DFT results

tetragonal Cl4Cs2I2Sn (space group I4/mmm, no. 139) | r2SCAN+rVV10 | electrons per atom (filled shells, Cs 5p): 6.0 | band centre from the valence band top (filled shells, Cs 5p): -6.87 eV | electrons per atom (filled shells, Sn 5s): 1.1 | band centre from the valence band top (filled shells, Sn 5s): -7.81 eV | electrons per atom (filled shells, Sn 5p): 1.9 | electrons per atom (filled shells, I 5p): 5.3
monoclinic K3O8PuV2 (space group C2/m, no. 12) | r2SCAN+U | electrons per atom (filled shells, V 3d): 2.9 | band centre from the valence band top (filled shells, V 3d): -5.22 eV | electrons per atom (filled shells, O 2p): 4.8 | band centre from the valence band top (filled shells, O 2p): -4.18 eV
Ba2ZnSc(BO3)3 (space group P-1) | r2SCAN | electrons per atom (filled shells, B 2p): 1.0 | band centre from the valence band top (filled shells, B 2p): -4.22 eV | electrons per atom (filled shells, O 2p): 5.1 | band centre from the valence band top (filled shells, O 2p): -2.55 eV
monoclinic FeC2O4·2H2O (space group C2/c, no. 15) | r2SCAN+U+rVV10 | electrons per atom (filled shells, Fe 3d): 6.2 | band centre from the valence band top (filled shells, Fe 3d): -3.08 eV | electrons per atom (filled shells, H 1s): 0.4 | band centre from the valence band top (filled shells, H 1s): -8.64 eV | electrons per atom (filled shells, C 2p): 1.5 | band centre from the valence band top (filled shells, C 2p): -7.05 eV
C18H16N2 (space group P21/c) | r2SCAN+rVV10 | electrons per atom (filled shells, C 2p): 2.8 | band centre from the valence band top (filled shells, C 2p): -5.65 eV | electrons per atom (filled shells, H 1s): 0.7 | band centre from the valence band top (filled shells, H 1s): -6.64 eV | electrons per atom (filled shells, N 2p): 3.0 | band centre from the valence band top (filled shells, N 2p): -6.23 eV
trigonal CdLiPd (space group P3m1, no. 156) | r2SCAN | electrons per atom (filled shells, Pd 4d): 9.6 | band centre from the Fermi level (filled shells, Pd 4d): -2.70 eV | electrons per atom (filled shells, Cd 4d): 10 | band centre from the Fermi level (filled shells, Cd 4d): -9.07 eV
orthorhombic Ru2Te2Y5 (space group Cmce, no. 64) | r2SCAN+rVV10 | electrons per atom (filled shells, Y 4d): 2.0 | band centre from the Fermi level (filled shells, Y 4d): -2.33 eV | electrons per atom (filled shells, Ru 4d): 7.5 | band centre from the Fermi level (filled shells, Ru 4d): -2.03 eV | electrons per atom (filled shells, Te 5s): 1.7 | band centre from the Fermi level (filled shells, Te 5s): -12.36 eV
HfNb3O6 (space group R-3) | r2SCAN | electrons per atom (filled shells, Hf 5d): 1.7 | band centre from the valence band top (filled shells, Hf 5d): -5.93 eV | electrons per atom (filled shells, Nb 4d): 3.3 | band centre from the valence band top (filled shells, Nb 4d): -2.88 eV | electrons per atom (filled shells, O 2p): 4.9 | band centre from the valence band top (filled shells, O 2p): -5.10 eV
CaNi4Zn8 (space group I4/mmm) | r2SCAN | electrons per atom (filled shells, Ni 3d): 9.1 | band centre from the Fermi level (filled shells, Ni 3d): -1.82 eV | electrons per atom (filled shells, Zn 3d): 10 | band centre from the Fermi level (filled shells, Zn 3d): -7.52 eV
monoclinic Nd3Pt7Sb4 (space group C2/m, no. 12) | r2SCAN | electrons per atom (filled shells, Sb 5p): 3.4 | band centre from the Fermi level (filled shells, Sb 5p): -4.05 eV
tetragonal Ag2MgPd6 (space group P4_2/mnm, no. 136) | r2SCAN | electrons per atom (filled shells, Pd 4d): 9.4 | band centre from the Fermi level (filled shells, Pd 4d): -2.24 eV | electrons per atom (filled shells, Ag 4d): 9.8 | band centre from the Fermi level (filled shells, Ag 4d): -4.45 eV
Ba6PdAg2Au (space group P21/c) | r2SCAN | electrons per atom (filled shells, Au 5d): 9.8 | band centre from the Fermi level (filled shells, Au 5d): -4.88 eV